Within r2SCAN shifted to the HSE06 gap, Sr5Cu2N4 (P4/ncc) is found to have an ordinary refractive index at 589 nm of 2.29 and a RI at 589 nm (along c) of 3.22.
CrI2Cl (C2/m, #12) was studied in r2SCAN+U+rVV10 shifted to the HSE06 gap, where its refractive index n for 589 nm light polarised at 43° to the c axis equals 2.45, its refractive index along the b axis at 589 nm equals 2.66 and its n (λ = 589 nm, E at 26° to a) equals 3.04.
Within r2SCAN+rVV10 shifted to the HSE06 gap, PHF2 (P212121) is found to have a RI at 589 nm (along a) of 1.94, a refractive index along the b axis at 589 nm of 1.68 and a RI at 589 nm (along c) of 1.63.
C14H8N2O4 (Pc) was studied in r2SCAN+rVV10 shifted to the HSE06 gap, where its refractive index along the b axis at 589 nm equals 1.65, its n (λ = 589 nm, E at 14° to a) equals 2.04 and its refractive index n for 589 nm light polarised at 25° to the c axis equals 2.15.
Within r2SCAN shifted to the HSE06 gap, K2LaPrO4 (P2/m, #10) is found to have a refractive index along c* at a wavelength of 589 nm of 1.81, a refractive index along the b axis at 589 nm of 1.91 and a RI at 589 nm (along a) of 1.91.
Within r2SCAN+rVV10 shifted to the HSE06 gap, Ba2TmPaS6 (P2_1/c, #14) is found to have a refractive index n for 589 nm light polarised at 15° to the c axis of 2.52, a n (λ = 589 nm, E at 50° to a) of 2.53 and a refractive index along the b axis at 589 nm of 2.53.
gamma-NaAsSe2 was studied in r2SCAN+rVV10 shifted to the HSE06 gap, where its refractive index n for 589 nm light polarised at 3° to the c axis equals 3.08, its refractive index along the b axis at 589 nm equals 3.12 and its n (λ = 589 nm, E nearly ⊥ bc) equals 3.66.
Within r2SCAN+U shifted to the HSE06 gap, TbCrO4 (I4122) is found to have an ordinary refractive index at 589 nm of 2.43 and a RI at 589 nm (along c) of 2.61.